DFT results

Task: estimate the PBEsol result for HfZr2N3 (space group Cmmm, no. 65).
Answer: ΔHf -1.97 eV atom⁻¹

Task: estimate the MACE-MPA-0 (machine-learned potential) result for AlB5N4P2 (space group Amm2) (remark: doubtful: it includes the strain energy of another functional's geometry).
Answer: ΔHf -0.23 eV atom⁻¹

Task: estimate the SevenNet-0 (machine-learned potential) result for ferroelectric lithium niobate.
Answer: ΔHf -2.51 eV atom⁻¹
Measurements on it find a formation enthalpy of -1338 kJ/mol.

Task: estimate the r2SCAN result for Cu3Se2 (space group P-421m, no. 113).
Answer: ΔHf -0.20 eV atom⁻¹
Experimentally, it has a formation enthalpy of -96.8 kJ/mol (298 K).

Task: estimate the PET-OMat-S (machine-learned potential) result for SnSiGe2 (space group P3m1).
Answer: ΔHf 0.09 eV atom⁻¹

Task: estimate the r2SCAN result for GeVN2F2 (space group Pm, no. 6) (remark: doubtful: it includes the strain energy of another functional's geometry).
Answer: ΔHf -1.41 eV atom⁻¹

Task: estimate the LDA result for Ge2Ga2Te5 (space group P-3m1, no. 164) (remark: doubtful: it includes the strain energy of another functional's geometry).
Answer: ΔHf -0.11 eV atom⁻¹

Task: estimate the TPSS result for Sr2HfZrO6 (space group P4/mmm) (remark: doubtful: it includes the strain energy of another functional's geometry).
Answer: ΔHf -3.38 eV atom⁻¹

Task: estimate the LDA result for SnSi7Ge8 (space group Cm, no. 8) (remark: doubtful: it includes the strain energy of another functional's geometry).
Answer: ΔHf 0.05 eV atom⁻¹

Q: What does rev-vdW-DF2 give for AsMnSe3 (space group C2/m, no. 12)?
A: The ΔHf is -0.22 eV atom⁻¹.

Q: What does MACE-MPA-0 (machine-learned potential) give for Na2TaNbO6 (space group Fm-3m, no. 225)?
A: The ΔHf is -2.68 eV atom⁻¹.

Q: What does PBE give for InGaAlAs3 (space group P3m1)?
A: The ΔHf is -0.34 eV atom⁻¹.